TiSnSe4 (No. 164), (0001) biaxial strain, ε = +1%; LDA; N(E) within ~0.2 eV of EF: 0.230 states/eV per atom; E_strain: 1.933 meV atom⁻¹; mean in-plane stress σ∥ (positive = tensile): 1.314 GPa
V3S2Se4, sheet; LDA; N(E) within ~0.2 eV of EF: 0.719 states/eV per atom; spin polarization near the Fermi level: -10.21 %; largest local spin magnetic moment μ_spin: 0.474 μ_B
Ta4CN3 (No. 164); LAK; N(E) within ~0.2 eV of EF: 0.284 states/eV per atom
In2AlP2As (No. 164), constrained to the In2GaP2As lattice; LDA; N(E) within ~0.2 eV of EF: 0.439 states/eV per atom
BaMnPb2 (No. 139); LDA; N(E) within ~0.2 eV of EF: 0.772 states/eV per atom; largest local spin magnetic moment μ_spin: 3.624 μ_B
NiCoO2 (No. 166); PBE (remark: doubtful); N(E) within ~0.2 eV of EF: 0.425 states/eV per atom; average Fermi velocity: 2.351 10⁵ m/s
SiAl (Cmmm); PBE; N(E) within ~0.2 eV of EF: 0.414 states/eV per atom; average Fermi velocity: 13.75 10⁵ m/s
WMoN2 (P-3m1); PW91; N(E) within ~0.2 eV of EF: 0.435 states/eV per atom; average Fermi velocity: 7.375 10⁵ m/s
CuBi (No. 166), constrained to the CuIn lattice; WC; N(E) within ~0.2 eV of EF: 0.298 states/eV per atom; average Fermi velocity: 14.21 10⁵ m/s
rock-salt VC; vdW-DF-cx; N(E) within ~0.2 eV of EF: 0.563 states/eV per atom; average Fermi velocity: 4.671 10⁵ m/s; Hill shear modulus: 224.2 GPa; VRH-averaged elastic modulus E: 546.4 GPa; stiffness matrix element C11: 695.8 GPa; stiffness matrix element C12: 137.2 GPa [measured: shear modulus 159 GPa, Young's modulus 434 GPa (297 K)]
γ′-Fe2Ni2N, (001) biaxial strain, ε = +1.2%; PBE; N(E) within ~0.2 eV of EF: 0.893 states/eV per atom; spin polarization near the Fermi level: -65.40 %; largest local spin magnetic moment μ_spin: 2.754 μ_B; E_strain: 3.787 meV atom⁻¹; mean in-plane stress σ∥ (positive = tensile): 4.541 GPa
Ga4Sb3P (P-43m); optB88-vdW; N(E) within ~0.2 eV of EF: 0.019 states/eV per atom
TiWS2Se2, 2D sheet; PBE; N(E) within ~0.2 eV of EF: 0.587 states/eV per atom
Au3Ag2In2Sn3 (No. 6), under 3 GPa pressure; PBEsol; N(E) within ~0.2 eV of EF: 0.362 states/eV per atom
Ti2PdAu (Pmm2), +1.5% uniaxial strain along [001], other dimensions held; PBE+SOC; N(E) within ~0.2 eV of EF: 1.149 states/eV per atom; average Fermi velocity: 2.557 10⁵ m/s
ordered PdSn0.75Si0.25 (No. 146); PBEsol; N(E) within ~0.2 eV of EF: 0.430 states/eV per atom
HfPdSe4 (No. 10); LAK (remark: doubtful); N(E) within ~0.2 eV of EF: 0.077 states/eV per atom
TiPd3Al2 (No. 164); r2SCAN; N(E) within ~0.2 eV of EF: 0.339 states/eV per atom
RuCoCdAl (No. 99); TPSS; N(E) within ~0.2 eV of EF: 0.965 states/eV per atom; average Fermi velocity: 2.980 10⁵ m/s; spin polarization near the Fermi level: -49.56 %; largest local spin magnetic moment μ_spin: 0.937 μ_B
cubic Laves phase Au2Bi; WC; N(E) within ~0.2 eV of EF: 0.225 states/eV per atom
PtSTe (No. 156); vdW-DF-cx; N(E) within ~0.2 eV of EF: 0.288 states/eV per atom; average Fermi velocity: 4.812 10⁵ m/s
ordered In0.75Ga0.25Sb (No. 156); RPBE (remark: doubtful); N(E) within ~0.2 eV of EF: 0.025 states/eV per atom
Cr3AuZn2 (No. 164); PBE; N(E) within ~0.2 eV of EF: 0.826 states/eV per atom; spin polarization near the Fermi level: 27.94 %; largest local spin magnetic moment μ_spin: 3.254 μ_B
ordered Sc2IrIn0.5Al0.5 (No. 47); PBE; N(E) within ~0.2 eV of EF: 0.556 states/eV per atom